DFT results

Sc2ZrAuN in P4/mmm by r2SCAN meta-GGA -> mean atomic volume 17.0 Å³/atom
La2MgP2 in P4/mbm, no. 127 by r2SCAN meta-GGA -> mean atomic volume 24.4 Å³/atom